Calculated properties

Within r2SCAN+rVV10, AuCl5 (space group Cmcm) is found to have an E_hull of 65 meV atom⁻¹, a cohesive energy E_c of 2.04 eV per atom, a mass density of 3.84 g/cm^3 and a formation energy per atom including spin-orbit coupling of -0.317 eV per atom.
the Y-Hf-Al compound Y3HfAl8 (space group R3m, no. 160) was studied in r2SCAN, where its shear elastic modulus equals 77.4 GPa, its tensile modulus equals 182 GPa, its Poisson ratio equals 0.18, its mass density equals 4.73 g/cm^3, its bulk modulus of elasticity equals 94.4 GPa and its universal elastic anisotropy index equals 0.05.